Computed values

With PBEsol, we obtain for a neutral O interstitial in Cd3Zn4S4Se3 (R3m) (42-atom cell, from the pure elements) a formation energy E_f of 0.16 eV.